Computed values

| compound | space group | functional | result |
|---|---|---|---|
| La2Ag3GaAl4 | P-4m2, #115 | r²SCAN | states at the Fermi level per eV per atom of its element (La 5d) 0.80; states at the Fermi level per eV per atom of its element (La 4f) 0.075; states at the Fermi level per eV per atom of its element (Ag 4d) 0.064; states at the Fermi level per eV per atom of its element (Ga 4s) 0.035; states at the Fermi level per eV per atom of its element (Ga 4p) 0.21; states at the Fermi level per eV per atom of its element (Al 3p) 0.33 |
| ordered Sr0.25Ca0.75Rh2 | R3m, #160 | r²SCAN | states at the Fermi level per eV per atom of its element (Sr 4d) 0.14; states at the Fermi level per eV per atom of its element (Ca 3d) 0.10; states at the Fermi level per eV per atom of its element (Rh 4d) 1.03 |
| LaNi2SnAs | P4/nmm | r²SCAN | states at the Fermi level per eV per atom of its element (As 4p) 0.35 |
| Hf3Zr6N | Cmc2_1, #36 | r²SCAN | states at the Fermi level per eV per atom of its element (Hf 5d) 0.60; states at the Fermi level per eV per atom of its element (Zr 4d) 0.67; states at the Fermi level per eV per atom of its element (N 2p) 0.045 |
| Sc5Co4Si10 | P4/mbm, #127 | r²SCAN | states at the Fermi level per eV per atom of its element (Sc 3d) 0.58; states at the Fermi level per eV per atom of its element (Co 3d) 0.60; states at the Fermi level per eV per atom of its element (Si 3p) 0.20 |
| Ag4As | I4/m, #87 | r²SCAN | states at the Fermi level per eV per atom of its element (Ag 4d) 0.059; states at the Fermi level per eV per atom of its element (As 4s) 0.052; states at the Fermi level per eV per atom of its element (As 4p) 0.68 |
| W3Cr13 | Amm2, #38 | r²SCAN | states at the Fermi level per eV per atom of its element (W 5d) 0.12; states at the Fermi level per eV per atom of its element (Cr 3d) 0.11 |
| Ti3Ta2MoB4 | Amm2, #38 | r²SCAN | states at the Fermi level per eV per atom of its element (Ti 3d) 0.94; states at the Fermi level per eV per atom of its element (Ta 5d) 0.57; states at the Fermi level per eV per atom of its element (Mo 4d) 0.44; states at the Fermi level per eV per atom of its element (B 2p) 0.11 |